DFT results

formula; system; method; remark; result
w-AlN; platinum atom occupying an aluminum lattice site, q = -3, Pt relaxed off-site, no electron–phonon scattering, defect density 1e20 cm⁻³; r2SCAN + T-matrix and Boltzmann transport; this method missed its lab check on dopants that give free carriers; "mean phonon-defect scattering rate from the mass change alone (2 THz) 8.6 ns⁻¹; mean phonon-defect scattering rate from the mass change alone (3 THz) 170 ns⁻¹; mean phonon-defect scattering rate from the mass change alone (4 THz) 520 ns⁻¹; mean phonon-defect scattering rate from the mass change alone (6 THz) 85 ns⁻¹; mean phonon-defect scattering rate from the mass change alone (8 THz) 56 ns⁻¹; mean phonon-defect scattering rate from the mass change alone (12 THz) 76 ns⁻¹"
dissociation of adsorbed MoO2Br2 into adsorbed MoO2Br and Br on B-precovered Mo(110) (23.2 B atoms per nm²); simulation cell of 1.12 nm² in the surface plane; harmonic transition-state theory on rev-vdW-DF2; "this method missed its lab check on clean surfaces' barriers; may be too fast, as any rise to the separated fragments isn't counted"; "log10 of the forward rate constant in s⁻¹ (200 °C) 9.8; log10 of the forward rate constant in s⁻¹ (300 °C) 10.3; log10 of the forward rate constant in s⁻¹ (400 °C) 10.6; log10 of the reaction probability per collision from the gas (300 °C) -2.4"
CHCHCHCHCH on Ni/Si-terminated NiSi(111); -; r2SCAN+rVV10//rev-vdW-DF2; the same calculation in rev-vdW-DF2 missed its lab check; formation energy (against CH4(g) and H2(g)) 5.11 eV
gas-phase reaction WCl5 + Si(OOH)(OSiH3)3 → W(OOSi(OSiH3)3)Cl4 + HCl; "second reactant: a molecular model of a hydroperoxide; surface modeled: silica"; PW6B95-D3(BJ)//ωB97X-D3(BJ); "not checked against measurements; the new group bends back onto the metal, which a surface may not allow; strong spin-orbit coupling is left out"; reaction enthalpy at 298 K -40.1 kJ/mol